Calculated properties

Ca4MgGa3 (space group P4/mmm); DFT (r2SCAN) (remark: metallic, and in good metals electrons carry most of the heat); bulk over shear modulus 1.47; longitudinal sound speed 4.70 km/s; transverse sound speed 2.81 km/s; mean sound speed 3.11 km/s; Debye temperature 315 K; minimum lattice thermal conductivity 0.66 W/(m K)
niobium iron germanide (NbFeGe2) (space group P4/nmm, #129); DFT (r2SCAN) (remark: metallic, and in good metals electrons carry most of the heat); bulk over shear modulus 1.79; longitudinal sound speed 5.83 km/s; transverse sound speed 3.30 km/s; mean sound speed 3.67 km/s; Debye temperature 440 K; minimum lattice thermal conductivity 1.1 W/(m K)
potassium ytterbium sulfide (KYbS2) (space group R-3m, #166); DFT (r2SCAN); bulk over shear modulus 1.60; longitudinal sound speed 4.28 km/s; transverse sound speed 2.50 km/s; mean sound speed 2.77 km/s; Debye temperature 281 K; minimum lattice thermal conductivity 0.60 W/(m K)
intermetallic SrPt3Au2 (space group P6/mmm, #191); DFT (r2SCAN) (remark: metallic, and in good metals electrons carry most of the heat); bulk over shear modulus 2.52; longitudinal sound speed 3.86 km/s; transverse sound speed 1.97 km/s; mean sound speed 2.21 km/s; Debye temperature 244 K; minimum lattice thermal conductivity 0.60 W/(m K)
strontium silver tungsten oxide (SrAgW2O8) (space group P-1, #2); DFT (r2SCAN); bulk over shear modulus 1.91; longitudinal sound speed 4.15 km/s; transverse sound speed 2.30 km/s; mean sound speed 2.57 km/s; Debye temperature 317 K; minimum lattice thermal conductivity 0.84 W/(m K)
zinc manganese iron oxide (ZnMn3Fe8O16) (space group R3m, #160); r2SCAN+U; bulk over shear modulus 2.61; longitudinal sound speed 7.26 km/s; transverse sound speed 3.65 km/s; mean sound speed 4.09 km/s; Debye temperature 548 K; minimum lattice thermal conductivity 1.6 W/(m K)
gadolinium copper oxide (Gd3CuO6) (space group P-1, #2); DFT (r2SCAN); bulk over shear modulus 2.33; longitudinal sound speed 5.26 km/s; transverse sound speed 2.74 km/s; mean sound speed 3.07 km/s; Debye temperature 385 K; minimum lattice thermal conductivity 1.1 W/(m K)
S4SbV (space group C2/m, #12); r2SCAN+rVV10; bulk over shear modulus 1.45; longitudinal sound speed 4.33 km/s; transverse sound speed 2.59 km/s; mean sound speed 2.87 km/s; Debye temperature 309 K; minimum lattice thermal conductivity 0.69 W/(m K)
Bi4GeSTe6 (space group P-3m1, #164); r2SCAN+rVV10; bulk over shear modulus 1.57; longitudinal sound speed 2.85 km/s; transverse sound speed 1.67 km/s; mean sound speed 1.86 km/s; Debye temperature 174 K; minimum lattice thermal conductivity 0.34 W/(m K)
SrMgSn3 (space group I-4m2); DFT (r2SCAN) (remark: metallic, and in good metals electrons carry most of the heat); bulk over shear modulus 8.09; longitudinal sound speed 2.96 km/s; transverse sound speed 0.96 km/s; mean sound speed 1.10 km/s; Debye temperature 105 K; minimum lattice thermal conductivity 0.28 W/(m K)
Ca2Fe2Co3C4 (space group Fmmm); DFT (r2SCAN) (remark: metallic, and in good metals electrons carry most of the heat); bulk over shear modulus 1.78; longitudinal sound speed 7.62 km/s; transverse sound speed 4.32 km/s; mean sound speed 4.80 km/s; Debye temperature 652 K; minimum lattice thermal conductivity 1.9 W/(m K)
intermetallic La2Mg3Pt2Al (space group Cm, #8); DFT (r2SCAN) (remark: metallic, and in good metals electrons carry most of the heat); bulk over shear modulus 2.11; longitudinal sound speed 4.00 km/s; transverse sound speed 2.15 km/s; mean sound speed 2.40 km/s; Debye temperature 253 K; minimum lattice thermal conductivity 0.58 W/(m K)
strontium calcium copper oxide (SrCa3Cu2O6) (space group Cm, #8); DFT (r2SCAN); bulk over shear modulus 1.79; longitudinal sound speed 6.74 km/s; transverse sound speed 3.82 km/s; mean sound speed 4.25 km/s; Debye temperature 539 K; minimum lattice thermal conductivity 1.5 W/(m K)
intermetallic Li5Sn2 (space group R-3m, #166); DFT (r2SCAN) (remark: metallic, and in good metals electrons carry most of the heat); bulk over shear modulus 1.21; longitudinal sound speed 4.31 km/s; transverse sound speed 2.70 km/s; mean sound speed 2.97 km/s; Debye temperature 338 K; minimum lattice thermal conductivity 0.79 W/(m K)
intermetallic LaY2Mg9 (space group R-3m, #166); DFT (r2SCAN) (remark: metallic, and in good metals electrons carry most of the heat); bulk over shear modulus 1.64; longitudinal sound speed 5.19 km/s; transverse sound speed 3.01 km/s; mean sound speed 3.34 km/s; Debye temperature 335 K; minimum lattice thermal conductivity 0.71 W/(m K)
chromium monosilicide (space group P4/nmm, #129); DFT (r2SCAN) (remark: metallic, and in good metals electrons carry most of the heat); bulk over shear modulus 1.46; longitudinal sound speed 8.74 km/s; transverse sound speed 5.23 km/s; mean sound speed 5.78 km/s; Debye temperature 761 K; minimum lattice thermal conductivity 2.1 W/(m K)